{"compound": "clean Cu(111) surface", "system": "O atom (bonded to H and C; donating an H bond to O) of intact adsorbed acetylacetone (enol), adsorbed at an areal density of 1.14/nm²", "method": "RPBE ΔSCF on r2SCAN+rVV10 geometries", "remark": "not checked against measurements", "core-level O 1s binding-energy shift (relative to O bonded to H and C in gaseous Hacac, after adding the adsorbate-free surface's work function) [eV]": -1.12}
{"compound": "H_i in a-InGaZnO4 (quench rate 270 K/ps)", "system": "32 electron-trapping sites sampled, Fermi level at the CBM", "method": "HSE06", "remark": "a learned potential made the glass", "percentage of sites whose stable charge state is +1 [%]": 100}
{"compound": "hydroxyl-terminated α-Al2O3(0001) at a bridging OH coverage of 15.3 nm⁻²", "system": "O atom (in C8H10O2Ru; bonded to C; one of 2 alike) of the adsorbed product of the step Ru(dmbd)(CO)3 → Ru(dmbd)(CO)2* + CO (dmbd = 2,3-dimethylbutadiene), adsorbed at an areal density of 0.73/nm²", "method": "PBEsol ΔSCF on r2SCAN+rVV10 geometries", "remark": "not checked against measurements; the product may have lower forms", "core-level O 1s binding-energy shift (relative to O bonded to C in gaseous Ru(dmbd)(CO)3) [eV]": -1.51}
{"compound": "polar orthorhombic (Pca21) HfO2 with Pr on 6.25% of the cation sites and compensating vacancies on 1.56% of the O sites", "system": "stress-free, one quasi-random Hf30Pr2O63 cell, single domain, axis 1 the long one and 3 along the polarization as counted from fluorite", "method": "HSE06", "remark": "not checked against measurements", "elastic stiffness coefficient c44 (Voigt notation) [GPa]": 92, "elastic stiffness coefficient c55 (Voigt notation) [GPa]": 76, "elastic stiffness coefficient c66 (Voigt notation) [GPa]": 115}
{"compound": "BaGe2Rh2", "space_group": "#139", "system": "cell and coordinates from the r²SCAN meta-GGA", "method": "r2SCAN", "resistivity–mean free path product for transport along a, constant-λ approximation [×10⁻¹⁶ Ω m²]": 36.4, "(ρ₀λ)_c, constant mean free path [×10⁻¹⁶ Ω m²]": 24.2, "resistivity × mean free path (constant MFP, based on direction-averaged conductivity) [×10⁻¹⁶ Ω m²]": 31.2}
{"compound": "surface reaction SiClF(a) → SiCl(a) + F(a) over Mo3Si(110)", "method": "non-spin-polarized r2SCAN+rVV10//rev-vdW-DF2", "remark": "the same calculation in rev-vdW-DF2 missed its lab check; these minima needn't be the lowest", "forward Eb with the local minimum just ahead of the TS on the path as initial state [eV]": 0.267, "reverse activation energy relative to the adjacent product-side local minimum [eV]": 0.468}
{"compound": "vacancy-compensated La-doped HfO2 (monoclinic, P21/c) with 6.25% La on cation sites and 1.56% vacancies on O sites", "system": "unstressed, disorder represented by a single Hf30La2O63 quasirandom cell", "method": "r2SCAN", "remark": "not checked against measurements", "energy above the polar orthorhombic phase (Pca2_1) [meV per formula unit]": -32.2}
{"compound": "aqueous conversion of [Ru(NH2OH)2(H2O)4]³⁺ (octahedral, doublet, ligand bound by 1 O on N and 1 amine N, protonated at O on N and amine N) to [Ru(NH2OH)2(H2O)4]³⁺ (octahedral, doublet, ligand bound by 2 O on N, protonated at amine N ×2)", "system": "ligand, in any protonation state: hydroxylamine", "method": "ωB97M-V/SMD//B3LYP-D4 with 12 explicit outer waters and a learned potential's vibrations", "remark": "not checked against measurements; unsure by about 10 kJ/mol", "standard Gibbs energy change (ΔG°, 25 °C) [kJ mol⁻¹]": 16.0}
{"compound": "the gas-phase dissociative electron attachment e⁻ + RhMe(CO)4 → Rh(CO)4⁻ + CH3", "method": "r2SCAN-D4//ωB97X-D3(BJ)", "remark": "not checked against measurements", "0 K thermochemical threshold energy [eV]": -1.08}
{"compound": "wurtzite Al0.83Sc0.17N doped with 2.08% In on the cation sites", "system": "fully relaxed, single Al39Sc8InN48 SQS, single domain", "method": "PBEsol", "remark": "not checked against measurements", "stress-form piezoelectric constant (e33) [C/m2]": 1.97, "stress-form piezoelectric constant (e31) [C/m2]": -0.70, "stress-form piezoelectric constant (e15) [C/m2]": -0.32, "e31,f [C/m2]": -1.61}
{"compound": "bixbyite In2O3", "space_group": "Ia-3", "system": "vacancy of In, on the In site with 6 O neighbours at a mean 2.19 Å, net spin 0 μB at charge -1 and 1 μB at charge -2, in a metastable form at charge -1", "method": "HSE06", "remark": "one charge is never the lowest (negative U); a lower electronic state was found; the carrier changes its orbital on the way; the host also self-traps holes; such barriers missed their lab check, and real ones can be far lower", "ΔEb for hole capture, q = -2 (classical, from potential energy curves along the configuration coordinate) [eV]": 0.10, "Marcus barrier for valence-band hole capture by the -2 charge state [eV]": 0.09}
{"compound": "gas-phase dissociative electron attachment e⁻ + Al(EtCp)Me → Al(EtCp) + CH3⁻", "method": "PBE0-D3(BJ)//ωB97X-D3(BJ)", "remark": "not checked against measurements", "0 K thermochemical threshold energy [eV]": 1.21}
{"compound": "gaseous BMe2(CH2tBu)", "system": "name: dimethyl(neopentyl)borane", "method": "binary-encounter-Bethe (BEB) theory on Hartree-Fock orbitals with an ωB97M-V threshold", "remark": "not checked against measurements", "rate coefficient for ionization by electron impact (Maxwell–Boltzmann distribution, k_BT_e = 2 eV) [m³/s]": 2.8e-16, "rate coefficient for ionization by electron impact (Maxwell–Boltzmann distribution, k_BT_e = 3 eV) [m³/s]": 2.9e-15, "rate coefficient for ionization by electron impact (Maxwell–Boltzmann distribution, k_BT_e = 5 eV) [m³/s]": 2.2e-14, "rate coefficient for ionization by electron impact (Maxwell–Boltzmann distribution, k_BT_e = 10 eV) [m³/s]": 1.3e-13}
{"compound": "alpha-quartz O2Si", "system": "iron interstitial (Fe(i)), net magnetization 4 μB (q = 0), 3 μB (q = -1)", "method": "HSE06", "remark": "such energies were too low in their lab check", "Eem^vert (e⁻ capture, initial q = 0) [eV]": 0.07, "vertical photoionisation energy for electron release from charge state -1 [eV]": 2.71, "vertical PL energy, valence band hole captured by the defect at q = -1 [eV]": 5.11, "vertical absorption energy for exciting a valence band electron to the defect at charge 0 [eV]": 7.75}
{"compound": "wurtzite AlN", "space_group": "#186", "system": "oxygen-oxygen pair (O(N)–O(N)), charge -2, atom: O with 3 Al at 1.74 to 1.87 Å, part of the defect", "method": "PBEsol ΔSCF on r2SCAN geometries", "remark": "such values missed their lab check", "ΔEB(O 1s) relative to O_N (q = +1) [eV]": -3.15}
{"compound": "B4RhY", "space_group": "#55", "system": "after r2SCAN structural relaxation, unit cell with c < a < b", "method": "HSE06", "resistivity–mean free path product for transport along a, constant-λ approximation [×10⁻¹⁶ Ω m²]": 24.5, "ρλ along the b axis at constant λ [×10⁻¹⁶ Ω m²]": 22.2, "(ρ₀λ)_c, constant mean free path [×10⁻¹⁶ Ω m²]": 44.7, "resistivity × mean free path (constant MFP, based on direction-averaged conductivity) [×10⁻¹⁶ Ω m²]": 27.7}
{"compound": "isolated system of one neutral bromine atom and one neutral osmium atom", "system": "most stable electronic state found, E = 0 for the dissociated atoms", "method": "scalar-relativistic MP2", "remark": "not checked against measurements", "interaction energy at a separation of 0.5 Å [eV]": 3137.0, "interaction energy at a separation of 0.6 Å [eV]": 1638.6, "interaction energy at a separation of 0.7 Å [eV]": 921.4, "interaction energy at a separation of 0.8 Å [eV]": 551.2, "interaction energy at a separation of 0.9 Å [eV]": 340.7, "interaction energy at a separation of 1 Å [eV]": 213.2}
{"compound": "gaseous SnMe3(OH)⁻", "system": "doublet, anion of: hydroxotrimethyltin", "method": "ωB97X-D3(BJ)", "remark": "the ion is at best metastable", "largest carbon–tin–oxygen bond angle [deg]": 162}
{"compound": "hydrogen-passivated silicon (001) 2×1 surface with one buried C atom just under the reaction site", "system": "reaction SiH2(g) + H* → SiH3* (insertion in a surface bond) at a surface Si atom, 2.36 nm² simulation cell", "method": "r2SCAN+rVV10", "remark": "a structure isn't fully relaxed", "ZPE contribution to the overall reaction energy, from the separated reactants to the product [eV]": 0.15}
{"compound": "O in place of one W atom 3.1 Å below the W(100) surface", "system": "O relaxes off the site", "method": "RPBE on rescaled rev-vdW-DF2 geometries", "remark": "the same calculation in rev-vdW-DF2 missed its lab check on pure metals", "substitution energy of O for W (O referenced to gas-phase H2O minus H2, W to solid W) [eV]": 3.41, "segregation energy relative to the equivalent site 4.6 Å below the surface (negative if this site is favored) [eV]": -0.38}
{"compound": "B2GaRh5Sc2", "space_group": "#127", "system": "cell and coordinates from the r²SCAN meta-GGA", "method": "HSE06 + Boltzmann transport with a constant relaxation time", "remark": "the same calculation in r2SCAN missed its lab check on Hall coefficients for a constant mean free path; so anisotropic that a polycrystal's value can lie far from the mean", "295 K ordinary Hall coeff. (low field, B along a, − for electrons, + for holes) [×10⁻¹⁰ m³/C]": 5.95, "ordinary weak-field Hall coefficient at 295 K with the field along the c axis (negative for electron-like carriers) [×10⁻¹⁰ m³/C]": 15.8, "low-field ordinary Hall constant at 295 K, averaged over field directions (positive if hole-like) [×10⁻¹⁰ m³/C]": 9.25}
{"compound": "amorphous Si3N4 film surface with NH2 and NH site densities of 4.3 and 4.3 nm⁻², respectively", "system": "dicarbonyl(cyclopentadienyl)cobalt adsorbed, 1.16 nm² periodic slab model", "method": "transition-state theory on HSE06-D3(BJ)//r2SCAN+rVV10", "remark": "not checked against measurements; one patch of a glass that a learned potential made; the slab has a lower form", "Arrhenius desorption activation energy of the intact molecule at 250 °C [eV]": 0.70, "decadic logarithm of the molecular desorption rate constant in s⁻¹ at 150 °C": 8.6, "decadic logarithm of the molecular desorption rate constant in s⁻¹ at 250 °C": 10.3, "decadic logarithm of the molecular desorption rate constant in s⁻¹ at 350 °C": 11.3, "decadic logarithm of the molecular desorption rate constant in s⁻¹ at 450 °C": 12.1}
{"compound": "monoclinic Hf0.5Zr0.5O2 of space group P21/c doped with Gd (6.25% of cation sites) and Ti (3.12% of cation sites), compensated by vacancies on 1.56% of O sites", "system": "unstressed, disorder represented by a single Zr15Hf14Gd2TiO63 quasirandom cell", "method": "r2SCAN+rVV10", "remark": "not checked against measurements", "min(apc, bpc, cpc) [Å]": 5.143, "intermediate-length cell edge in the pseudocubic setting [Å]": 5.216, "longest edge of the pseudocubic cell [Å]": 5.285}
{"compound": "amorphous AlF3 (a-AlF3)", "system": "ligand transfer F* + Si(CH3)4 → CH3* + SiF(CH3)3, which hands CH3 to a top Al atom (originally bonded to 5 F), in-plane supercell area: 1.39 nm2", "method": "HSE06-D3(BJ)//r2SCAN+rVV10", "remark": "r2SCAN+rVV10 missed its lab check on barriers; a lower path may exist; one site of one small amorphous model", "forward activation barrier starting from the adsorbed reactant [eV]": 2.04, "transition state energy with respect to the separated reactants [eV]": 1.33, "reverse activation energy from the adsorbed products [eV]": 1.40}